Computed values

With MEAM (force field), we obtain for the V-Pd compound VPd7 (I4/mmm) (under biaxial strain of +2% in the (110) plane) an energy relative to the unstrained cell of 10.29 meV/atom and a mean in-plane stress, positive in tension of 5.572 GPa.
Calculations on HfSiO4 (F-43m) (under uniaxial strain of +2.4% in the [110] direction) with r²SCAN yield an energy relative to the unstrained cell of 2.784 meV/atom and a uniaxial stress, positive in tension of 1.644 GPa.
With PET-MAD-S 1.6 (machine-learned potential), we obtain for francium potassium bromide (Fr3KBr4) (Cmmm) (under uniaxial strain of +3% in the [010] direction) an energy relative to the unstrained cell of 2.234 meV/atom and a uniaxial stress, positive in tension of 0.475 GPa.
With PET-MAD-S 1.6 (machine-learned potential), we obtain for cesium lithium zirconium fluoride (CsLiZrF6) (P312) (under biaxial strain of +3% in the (0001) plane) an energy relative to the unstrained cell of 4.935 meV/atom and a mean in-plane stress, positive in tension of 1.377 GPa.
Calculations on hexagonal Ge2Sb2Te5 (P-3m1) (+1.5% shear, axes [1-100] and [0001]) with r2SCAN+rVV10 yield an energy relative to the unstrained cell of 0.528 meV/atom and a shear stress of 0.349 GPa.
With CHGNet 0.3.0 (machine-learned potential), we obtain for triple perovskite Ba3NiNb2O9 (under uniaxial strain of -1.5% in the [11-20] direction) an energy relative to the unstrained cell of 1.536 meV/atom and a uniaxial stress, positive in tension of -2.373 GPa.
Calculations on indium sulfide (In3S4) (Cmmm) (under uniaxial strain of -2% in the [010] direction) with vdW-DF-cx (remark: doubtful) yield an energy relative to the unstrained cell of 2.954 meV/atom.
With SevenNet-l3i5 (machine-learned potential), we obtain for Al2B3P4As (R3m) (under biaxial strain of -1% in the (0001) plane) an energy relative to the unstrained cell of 1.805 meV/atom and a mean in-plane stress, positive in tension of -1.960 GPa.
With OFR2, we obtain for SrPbMo2O8 (I-4) (+1.6% uniaxial strain along [001]) an energy relative to the unstrained cell of 0.731 meV/atom and a uniaxial stress, positive in tension of 1.137 GPa.
With GFN1-xTB (tight binding), we obtain for indium gallium aluminum phosphide (In3Ga4AlP8) (Pm) (+6.75% shear, axes [100] and [010]) an energy relative to the unstrained cell of 7.916 meV/atom and a shear stress of 1.608 GPa.
With PET-OMat-S (machine-learned potential), we obtain for TiRh4Al5 (P4/mmm) (-1.5% biaxial strain in the (001) plane) an energy relative to the unstrained cell of 5.167 meV/atom and a mean in-plane stress, positive in tension of -3.947 GPa.
Calculations on cesium potassium gold chloride (CsKAu2Cl8) (C2) (+1.5% shear, axes [010] and [001]) with PBEsol yield an energy relative to the unstrained cell of 0.129 meV/atom and a shear stress of 0.097 GPa.
Calculations on zirconium palladium indium phosphide (Zr2Pd2InP) (I-42d) (under biaxial strain of +2.25% in the (100) plane) with LDA yield an energy relative to the unstrained cell of 10.85 meV/atom and a mean in-plane stress, positive in tension of 4.248 GPa.
Calculations on Pt3AuPd2Cu6 (I4mm) (+1.5% biaxial strain in the (100) plane) with r²SCAN yield an energy relative to the unstrained cell of 3.827 meV/atom and a mean in-plane stress, positive in tension of 2.825 GPa.
Calculations on stannite Cu2ZnGeTe4 (+1.12% shear, axes [001] and [100]) with SOGGA yield an energy relative to the unstrained cell of 0.361 meV/atom and a shear stress of 0.382 GPa.
With PET-OMat-S (machine-learned potential), we obtain for platinum thallium fluoride (PtTl2F6) (P-3m1) (under uniaxial strain of +1.5% in the [1-100] direction) an energy relative to the unstrained cell of 0.220 meV/atom and a uniaxial stress, positive in tension of 0.279 GPa.